Calculated properties

When a Ge dopant on a La site (Ge_La) in A-La2O3 (spin-polarized, total moment 1 μB at charge state 0 and 0 μB at charge state -1, not the lowest-energy structure but a metastable one at charge state 0) is calculated with hybrid DFT (HSE06) (remark: one charge is never the lowest (negative U); the host also self-traps holes; from an extrapolated curve; such barriers missed their lab check, and real ones can be far lower), the classical hole capture barrier at charge -1 from the configuration coordinate diagram is 0.35 eV.
When an ordered monolayer of the phosphonic acid C4H11O3P (R-PO(OH)2 → RPO3* + H2, R = butyl) on adsorbate-free Rh(111) surface (4.02 molecules/nm², 1 per cell) is calculated with BEEF-vdW on rev-vdW-DF2 geometries (remark: not checked against measurements), the monolayer formation energy per molecule from the uncoated substrate and the vapor (negative values favorable) is -0.55 eV and the bare-surface work function Φ_0 is 5.36 eV.
We ran r2SCAN ΔSCF on HSE06 geometries on an O atom (bonded to 1 H at 1.01 Å, 2 Hf at 2.27 to 2.33 Å and 1 In at 2.36 Å; bonded to the added H; 0.5 Å into the amorphous HfO2 from the interface) at an O vacancy with added 2 H (charge +4; at the interface) in a stack of amorphous In3GaZn2O8 with an amorphous HfO2 overlayer (remark: atoms' shifts narrowly missed their lab check; one small model of the interface; includes a wider rearrangement of the stack; the passivant doesn't stay bonded at the defect) and found that its ΔE_B(O 1s) referenced to the average line position inside the a-HfO2 layer without the defect is 1.83 eV.
We ran RPBE//rev-vdW-DF2 on SiHCl3* scission to SiHCl2* + Cl* on Si-terminated RhSi (011) (MnP structure type, axis convention b < a < c) precovered by 10.1 F nm⁻² (1.58 nm² surface supercell) (remark: the layer has a lower arrangement that the search missed; the surface itself rearranges; counts from the reactant's rearranged layer; the top may be too high, as its layer is in a higher form than the reactant's; may include a further rebuilding of the surface; the clean surface's value is doubtful; it binds differently on the clean surface) and found that its ΔE_a,app (covered − clean), with gas-phase reference states is 2.82 eV.
When the formation of RuO* and chd* from RuO(chd)* on the Ru(0001) facet (chd: 1,3-cyclohexadiene) is calculated with harmonic transition-state theory on RPBE//rev-vdW-DF2 (remark: an adsorbate's ring lies on the surface, and has nearly left its metal; the barrier may be too low, as DFT didn't follow the whole path), the log10 of the rate constant of the forward reaction in s⁻¹ at 200 °C is 2.3, the log10 of the rate constant of the forward reaction in s⁻¹ at 300 °C is 4.2 and the log10 of the rate constant of the forward reaction in s⁻¹ at 400 °C is 5.5.
When an O vacancy with added Cl near the interface of nitrided SiO2 on the polar faces of 4H-SiC (nitrided SiO2/4H-SiC(0001) Si-face interface 1, 0.9 Å into the amorphous SiO2) is calculated with hybrid DFT (HSE06) (remark: one site in one model), the total spin moment in charge state 0 is 1 μB, the shortest bond length of the Cl atom, to Si, charge state 0 is 2.059 angstrom, the atomic charge of Cl in the intrinsic atomic orbital basis, charge state 0 is -0.27 e and the peak single-atom spin from Hirshfeld population analysis, on Si, in the 0 charge state is 0.60 μB.
We ran ωB97M-V/C-PCM//B3LYP-D4 on H3PO4-mediated Si–O bond scission in the SiO2 model cluster Si(OSiH3)(OH)2-OSiH3 in water (no added explicit water, 1 mol L⁻¹ etchant, associative reaction path) (remark: this method missed its lab check) and found that its Gibbs energy change ΔG for forming the prereaction complex from the separated reactants at 25 °C is 16.1 kJ/mol, its Gibbs free energy difference ΔG at 25 °C of transition state 1 (Si-O formation accompanied by H transfer) with respect to the sum of the isolated reactants is 76.5 kJ/mol, its ΔG_IM relative to the sum of the isolated reactants (adduct intermediate, T = 25 °C) is 62.1 kJ/mol and its relative Gibbs energy of the post-reaction complex (25 °C, separated reactants as zero) is 28.3 kJ/mol.
We ran hybrid DFT (HSE06) on interstitial Ti (Ti_i) diffusion in rutile GeO2 (path: the lowest for long-range travel along one line, charge +2) (remark: not checked against measurements) and found that its migration energy barrier is 1.90 eV, its migration volume ΔV_m = ∂E_m/∂P is -5.5 Å^3, its rate of change of the diffusion barrier with equibiaxial tensile strain in the (001) plane is 3 meV/%, its minimum strain derivative of the migration barrier over orientations, uniaxial stress along [100] (tensile strain positive) is -75 meV/% and its max. dE_m/dε over orientations (uniaxial stress ∥ [100], tensile ε > 0) is 77 meV/%.